H* on Rh(111) with 9.9 pre-adsorbed F* per nm², A = 1.01 nm² | rev-vdW-DF2 | minimum adsorbate–surface H–Rh distance 1.83 Å